Q: What does r²SCAN+rVV10 give for Al₅AsO₉ (Cmc2₁)?
A: The energy above competing phases is 40 meV/atom.

Task: estimate the r²SCAN result for Ag₂HgAl₂Se₅ (C2).
Answer: energy above competing phases 19 meV/atom

Q: What does r²SCAN give for Nb3Re3Si2B (P-62m)?
A: The energy above competing phases is -42 meV/atom.

Task: estimate the r²SCAN result for Li₂PdAu (I4/mmm).
Answer: energy above competing phases -13 meV/atom and cohesive energy 3.17 eV/atom

Q: What does r²SCAN give for LiBe₃GaS₅ (P1)?
A: The energy above competing phases is 35 meV/atom.

Q: What does r²SCAN give for Cs2Pb2ClF5 (P4mm)?
A: The energy above competing phases is 18 meV/atom.

Q: What does rev-vdW-DF2 give for PbMgSe₂ (Pmmn)?
A: The energy above competing phases is 49 meV/atom.

Q: What does r²SCAN+rVV10 give for CdIn2Te3 (P3m1)?
A: The energy above competing phases is 68 meV/atom.

Task: estimate the r²SCAN result for Pd₅InSi (P4/mmm).
Answer: energy above competing phases -18 meV/atom and states at Fermi level 0.27 per eV per atom

Task: estimate the r²SCAN result for NaDyPb₂ (P4/mmm).
Answer: energy above competing phases 19 meV/atom and states at Fermi level 0.36 per eV per atom

Q: What does r²SCAN+rVV10 give for Zr₂Te₄O₁₁Cl₂ (P-1)?
A: The energy above competing phases is -16 meV/atom and the cohesive energy is 4.90 eV/atom.

Q: What does r²SCAN give for SrPt3B2 (P6/mmm)?
A: The energy above competing phases is 139 meV/atom and the states at Fermi level is 0.27 per eV per atom.

Task: estimate the r²SCAN result for Mn4AlB4 (Immm).
Answer: energy above competing phases 35 meV/atom and states at Fermi level 0.41 per eV per atom

Q: What does r²SCAN give for Hf₃IrAu₂Al₃ (P-62m)?
A: The energy above competing phases is -58 meV/atom and the states at Fermi level is 0.41 per eV per atom.

Task: estimate the r²SCAN result for RbAuH₂ (P6₃/mmc).
Answer: energy above competing phases 40 meV/atom

Q: What does r²SCAN give for Pt₂BeGa₂Si (P-4m2)?
A: The energy above competing phases is 47 meV/atom and the states at Fermi level is 0.34 per eV per atom.

Task: estimate the r²SCAN result for Sr(PF₆)Cl (P4/nmm).
Answer: energy above competing phases 8 meV/atom

Q: What does HSE06+D3 give for Zn2SeIBr (P42mc)?
A: The energy above competing phases is 9 meV/atom.

Experiment gives PbTe (Fm-3m) a cohesive energy of 465 kJ/mol, or 2.41 eV per atom (heats of formation).
Q: What does r²SCAN+rVV10 give for PbTe (P63/mmc)?
A: The energy above competing phases is 40 meV/atom and the cohesive energy is 3.23 eV/atom.

Q: What does r²SCAN+rVV10 give for BaAl₂TeI₆ (P1)?
A: The energy above competing phases is 26 meV/atom.

Q: What does r²SCAN give for Zr3Ga (I-4)?
A: The energy above competing phases is 40 meV/atom and the states at Fermi level is 0.97 per eV per atom.

Q: What does r²SCAN give for Sr₄SnW₂O₁₂ (R-3)?
A: The energy above competing phases is 12 meV/atom.

Task: estimate the r²SCAN result for LiTcO₄ (Fd-3m).
Answer: energy above competing phases 51 meV/atom

Task: estimate the r²SCAN result for Sc₂NH₂ (P-3m1).
Answer: energy above competing phases 5 meV/atom

Task: estimate the HSE06+D3 result for Zr₃Po₃Cl₁₄ (P2).
Answer: energy above competing phases 27 meV/atom

Q: What does r²SCAN give for α-OsP₄ (P2₁/c)?
A: The energy above competing phases is 17 meV/atom.

Task: estimate the r²SCAN result for AgGaGeSe₄ (I-4).
Answer: energy above competing phases 36 meV/atom and cohesive energy 3.23 eV/atom

Q: What does r²SCAN+rVV10 give for CsICl (I4/mmm)?
A: The energy above competing phases is 16 meV/atom.

Task: estimate the r²SCAN result for Ti3C2N (P63/mmc).
Answer: energy above competing phases 68 meV/atom and states at Fermi level 0.29 per eV per atom

Task: estimate the r²SCAN+U result for LiFeO₂ (Fd-3m).
Answer: energy above competing phases 28 meV/atom

Q: What does r²SCAN give for Th₅Si₄Te₃ (R3m) (remark: with spin-orbit coupling)?
A: The energy above competing phases is 41 meV/atom.

Q: What does r²SCAN+rVV10 give for In₂SeS (C2/c)?
A: The energy above competing phases is 26 meV/atom.